{"compound": "Ag3AuIn8", "space_group": "Ibam", "method": "DFT (r2SCAN)", "cell volume per atom [Å³ per atom]": 22.4}
{"compound": "Hf3In5", "space_group": "Cmmm", "method": "hybrid DFT (HSE06)", "cell volume per atom [Å³ per atom]": 21.8}
{"compound": "Li2TlAsSeS3", "space_group": "Cm", "method": "hybrid DFT (HSE06)", "cell volume per atom [Å³ per atom]": 23.6}
{"compound": "Ba3Au3In6Si2Ge", "space_group": "Fmm2", "method": "PET-OMat-S (machine-learned potential)", "cell volume per atom [Å³ per atom]": 26.2}
{"compound": "Cu2AlBS4", "space_group": "C2", "method": "TPSS", "cell volume per atom [Å³ per atom]": 16.4}
{"compound": "Ta16AgAu", "space_group": "C2/m", "method": "PET-OMat-S (machine-learned potential)", "cell volume per atom [Å³ per atom]": 18.2}
{"compound": "Ba2Pt4InSn", "space_group": "P-3m1", "method": "DFT (r2SCAN)", "cell volume per atom [Å³ per atom]": 25.9}
{"compound": "BaSrLa2F10", "space_group": "I4/mmm", "method": "hybrid DFT (HSE06)", "cell volume per atom [Å³ per atom]": 15.1}
{"compound": "Rh2In2Sn", "space_group": "P-3m1", "method": "PET-OMAD-S (machine-learned potential)", "cell volume per atom [Å³ per atom]": 18.9}
{"compound": "Sc4BiSe3", "space_group": "Fmmm", "method": "DFT (r2SCAN)", "cell volume per atom [Å³ per atom]": 22.3}
{"compound": "AlCoNiCu", "space_group": "Pmmm", "method": "DFT (PBEsol)", "cell volume per atom [Å³ per atom]": 11.1}
{"compound": "FePt4", "space_group": "R-3m", "method": "DFT (PBEsol)", "cell volume per atom [Å³ per atom]": 14.5}